First-principles data

Compound & Case & Method & Remark & Result \\
\hline
bare Cu(111) & reaction BuCCH → C6H9* + H* (by C-H scission; BuCCH = 1-hexyne), 0.88 nm² cell & rev-vdW-DF2//r2SCAN+rVV10 & not checked against measurements & final-state energy with products adsorbed, relative to reactants at infinite separation -1.04 eV \\
the reaction CH3OH* → CH3* + OH* on Al-terminated Al3Ti(110) & - & RPBE//rev-vdW-DF2 & not checked against measurements & reaction energy for separately adsorbed reactants and products -1.21 eV \\